Calculated properties

crystal & symmetry & system & theory & remark & result \\
\hline
beta-Ga2O3 & - & Li replacing Ga, charge -1, spin 1/2, on the Ga site with 4 O at a mean 1.84 Å, about Cs symmetry, nucleus: Ga with 6 O at 1.84 to 2.13 Å, 4.3 Å from the atom with the most spin, mean of 2 alike & DFT-HSE06 & the isotropic part lacks core polarization & ⁶⁹Ga isotropic hyperfine coupling -3.25 MHz; b(⁶⁹Ga) (axial hf term, A∥ = a + 2b) 0.22 MHz \\
a-SiO2 surface at a coverage of 4.1 OH/nm² & - & band of the skeletal bend at N bonded to two C and Hf (mixed with the skeletal bend at Hf bonded to N and four O; one mode per cell) at the reacting site after the step O-H* + (O)2Hf(NEtMe)2* → (O)3Hf(NEtMe)* + HNEtMe (earlier: Hf(NEtMe)4 binds at O-H and loses NEtMe as HNEtMe, then the grafted group loses NEtMe as HNEtMe to another O-H), A_cell = 1.5 nm² & DFT-PBEsol & not checked against measurements; one small patch, and a learned potential made the glass; the product may have lower forms; rough, from few k-points & absolute IR intensity A per cell (E ∥ surface, both directions summed) 12 km/mol \\
zinc blende InP & - & In-on-P antisite, charge +3, spin 1/2, about Cs symmetry, nucleus: In with 4 P at 2.54 to 2.61 Å, 5.8 Å from the atom with the most spin, mean of 2 alike & DFT-HSE06 & this charge is never the stable one & spin-up minus spin-down electron count in the atom's Voronoi cell 0.018 electrons; s-orbital spin population in the atom's PAW sphere 0.003 electrons; site-projected net spin of p character (PAW sphere) 0.014 electrons; d-orbital spin population in the atom's PAW sphere 0.004 electrons \\
the gas-phase protolysis Ti(CH3)Cl3 + H2O2 → Ti(OOH)Cl3 + CH4 & - & - & CCSD(T)//ωB97X-D3(BJ) & the same calculation in ωB97M-V missed its lab check on transition metals' reaction enthalpies & enthalpy change from reactants to products at 298 K -168.6 kJ/mol \\
polar orthorhombic (Pca21) Hf0.25Zr0.75O2 with Ti on 3.12% of the cation sites & - & stress-free, one quasi-random Zr24Hf7TiO64 cell, uniform polarization reversal with oxygen crossing the cation planes, through Pbcm & r2SCAN+rVV10 & - & VTS per cation 32.73 Å³; calculated energy band gap (at the transition state) 3.60 eV \\
NV2 & P-31m & Mn interstitial & DFT-r2SCAN & - & Bader charge on Mn -0.98 e; local magnetic moment on Mn 0 μ_B; defect relaxation volume 13.3 Å³; d_min(Mn-V) 2.02 Å \\
w-AlN & - & B-Si pair (B_{Al}–Si_{Al}), charge -1, atom: N with 1 Si at 1.68 Å and 2 Al at 1.84 to 1.85 Å, 1.7 Å from the defect & HSE06 ΔSCF on r2SCAN geometries & such values missed their lab check & binding-energy shift of the N 1s photoemission peak from its position in the defect-free material -1.20 eV \\
Si at the Ru(0001)/TiN(001) coincidence interface & - & substitution at the most open Ru site, coverage one solute per 1.01 nm², 16 and 11 surface cells matched, relative rotation 4.3°, TiN strained 3.1% and -0.2% & DFT-r2SCAN & not checked against measurements; an idealized interface, with no sites tried inside the TiN & solute binding energy relative to a substitutional site in bulk Ru, negative if bound -0.32 eV \\
amorphous indium gallium zinc oxide with an atomic ratio of In:Ga:Zn = 1:3:6 & - & In atom (neighbours O at 2.06, 2.14, 2.16, 2.18 and 2.25 Å; nearest metal Zn at 3.04 Å; 5.19 Å from the defect) at an O vacancy with one H 4.0 Å away (charge 0; as H on metal; the missing O was bonded to 1 Ga and 3 Zn; the metals nearest to the vacant site are Zn at 1.6 Å, Zn at 1.7 Å, Zn at 1.8 Å, Zn at 3.5 Å and Zn at 3.5 Å) & LAK on r2SCAN geometries & a learned potential made the glass; this form is never the stable one in HSE06 & s-orbital spin population in the atom's PAW sphere 0.001 electrons; spin-up minus spin-down p occupancy of the atom's PAW sphere 0.001 electrons; d-orbital spin population in the atom's PAW sphere 0.001 electrons \\
Zr-O bond breaking by F⁻(aq) in ZrO2 modeled as a Zr(OH)3-OZr(OH)3 cluster & - & 1 further explicit water, [etchant] = 1 M, path with the metal binding the incoming group first & ωB97M-V/SMD//B3LYP-D4 & this method missed its lab check; includes the metal's uptake of water; the metal may hold too few waters; with so few waters the separated reactants lie too high, so the etchant seems too reactive; forms with a further bridge, which can be much lower, were left out & ΔEel(separated reactants → reactant complex) -96.9 kJ/mol; TS1 electronic energy relative to the free reactants (Zr-F bond forms) -80.0 kJ/mol; electronic energy ΔE of intermediate 1 (bond unbroken, new ligand other than H₂O on the metal centre) with respect to the free reactants -148.0 kJ/mol; electronic energy ΔE of the second TS (transfer of H) measured from the separated reactants -81.4 kJ/mol; electronic energy of the second reaction intermediate referenced to the free reactants (before bond cleavage, metal bearing a new non-water ligand) -148.4 kJ/mol; relative electronic energy of TS3 (Zr-O scission, separated reactants set to zero) -93.8 kJ/mol \\
4H-CSi & P6_3mc & Be-P pair (Be_{Si}–P_{C}), 4H, q = +1, Si site with 4 C at 1.89–1.90 Å and C site with 4 Si at 1.89 Å & DFT-r2SCAN & such values missed their lab check; the ground state's spin is unsure; the frozen core may make Si's shifts 10 to 20% too large & mean initial-state Si 2p binding energy shift of 3 atoms at 2.8 Å from the defect centre, relative to the pristine crystal 0.41 eV; initial-state Si 2p core-level binding energy shift relative to the pristine crystal for an atom 3.0 Å from the defect center 0.37 eV; mean initial-state Si 2p binding energy shift of 2 atoms at 3.1 Å from the defect centre, relative to the pristine crystal 0.17 eV; initial-state Si 2p core-level binding-energy shift relative to the perfect crystal (single atom 3.4 Å from the defect center, lower value of the 2 inequivalent sites at that distance) 0.13 eV; initial-state Si 2p core-level shift (CLS, binding-energy scale) from pristine bulk for one atom in the shell 3.4 Å from the defect center, higher in value of the shell's 2 site classes 0.20 eV; initial-state Si 2p core-level binding-energy shift relative to the perfect crystal (single atom 3.6 Å from the defect center, lower value of the 2 inequivalent sites at that distance) 0.30 eV \\
an extra Tl atom in porous organosilicate glass (SiCOH) with two methyl groups to three Si & - & charge +1, mean over cells & DFT-r2SCAN & the glass is a bond-switching model; a saddle is unconfirmed & Bader charge of Tl at the migration saddle point 0.86 e; N↑ − N↓ at the saddle point of migration 0.0 μ_B; dNN(Tl) at the migration transition state 2.71 Å; strain energy of the glass at the transition state of migration 0.42 eV \\
the gas-phase dissociative electron attachment e⁻ + Y(NH2)(OEt)2 → Y(NH2)(OEt)⁻ + OEt & - & - & PBE0-D3(BJ)//ωB97X-D3(BJ) & not checked against measurements; a structure keeps a stray imaginary mode & minimum energy thermochemically required for the reaction at 0 K 3.87 eV \\
CH3CHNCH3 adsorbed on Al/Cu-terminated θ-CuAl2 (101) slab & - & - & RPBE//rev-vdW-DF2 & the same calculation in rev-vdW-DF2 missed its lab check & binding energy to the surface (negative if bound) -0.28 eV; ΔE_form with CH4, NH3 and H2 gases as the energy reference 3.53 eV \\
hexagonal GaN & - & Ru replacing Ga, charge +2, spin 1/2, about Cs symmetry, nucleus: N with 1 Ru at 1.88 Å and 3 Ga at 2.02 to 2.07 Å, 1.88 Å from the atom with the most spin & DFT-HSE06 & - & smallest-magnitude principal value of the ¹⁴N hyperfine tensor -3.09 MHz; ¹⁴N A-tensor eigenvalue of intermediate magnitude -4.38 MHz; ¹⁴N hyperfine A-tensor eigenvalue with the largest absolute value 8.82 MHz; core spin-polarisation contribution to the ¹⁴N Fermi contact term -2.94 MHz \\
an extra In atom in amorphous CaMgSi2O6 & - & charge +2, mean over cells' lowest sites & DFT-r2SCAN & a learned potential made the glass & Bader charge of In 1.40 e; total spin magnetic moment 1 μ_B \\